Simulation summary

HISS gives a regular Si atom (as a self-trapping site) near the interface of monoclinic HfO2(001) on amorphous SiO2 (d = 0.6 Å from interface 1 into a-SiO2, local coordination 4 × O) (remark: one site in one model; includes a wider rearrangement of the stack; the carrier is trapped on other atoms nearby; the same calculation in HSE06 missed its lab check) an effective correlation energy U (negative for negative-U behavior), charge state -1 of -0.92 eV. DFT-r2SCAN gives hydrogen interstitial near the heterointerface of an amorphous HfO2 film on amorphous In3GaZn2O8 (0.6 Å from interface 1 in a-HfO2, bonded to 1 O for q = +1 and to 2 Hf + 1 Zn for q = -1) (remark: one site in one model; the same calculation in HSE06 missed its lab check) an effective correlation energy U (negative for negative-U behavior), charge state 0 of -3.26 eV. DFT-r2SCAN gives interstitial O in amorphous In-Ga oxide (In:Ga = 3:1) (at a site where it rests at charge 0 as a peroxide ion, with O bonded to Ga at 1.95 Å, In at 2.22 Å, and O bonded to Ga at 1.93 Å, In at 2.33 Å) (remark: a learned potential made the glass; not checked against measurements, and a related check on crystals missed; a single hole may be bound too weakly; one site in one model) a defect correlation energy U_eff of -0.23 eV. DD-PBE0 gives O_i in a-In-Ga-Zn-O (In:Ga:Zn = 4:1:1) (at a site where it rests at charge 0 as a peroxide ion, with O bonded to Ga at 1.89 Å, In at 2.26 Å, and O bonded to Zn at 1.98 Å, In at 2.21 Å, Ga at 2.21 Å) (remark: a learned potential made the glass; not checked against measurements, and a related check on crystals missed; a single hole may be bound too weakly; one site in one model; includes a lasting rearrangement of the glass) a defect correlation energy U_eff of 0.20 eV. DFT-r2SCAN gives a peroxide defect formed by hole self-trapping (charge state +2) in a-InGaZnO4 (cooling rate 3 K/ps) (on atoms within a few Å of an O site at the VBM, initially bonded to Ga (1.80 Å), Zn (1.91 Å) and Zn (1.98 Å)) (remark: a learned potential made the glass; not checked against measurements, and a related check on crystals missed; a single hole may be bound too weakly; one site in one model; the holes would rather be in the valence band) a defect correlation energy U_eff of 0.16 eV. HISS predicts that the molecular O2 interstitial defect in amorphous GaZnO (Ga/Zn = 1/2) (void-adjacent site where it sits as triplet O2 in charge state 0, neither O bonded to a metal) (remark: a learned potential made the glass; not checked against measurements, and a related check on crystals missed; one site in one model) has a defect correlation energy U_eff of -0.10 eV. HISS predicts that N on O's site in amorphous In-Zn oxide (In:Zn = 1:5) (at an O site originally bonded to Zn at 1.94 Å, Zn at 1.94 Å, Zn at 2.03 Å, Zn at 2.14 Å) (remark: a learned potential made the glass; not checked against measurements, and a related check on crystals missed; a single hole may be bound too weakly; one site in one model) has a defect correlation energy U_eff of 0.19 eV. DD-PBE0 gives nitrogen substituting for oxygen in amorphous gallium zinc oxide with Ga:Zn = 1:5 (at the oxygen site with four zinc nearest neighbours at 1.93, 1.95, 1.95 and 2.02 Å prior to defect formation) (remark: a learned potential made the glass; not checked against measurements, and a related check on crystals missed; a single hole may be bound too weakly; one site in one model) a defect correlation energy U_eff of 0.35 eV.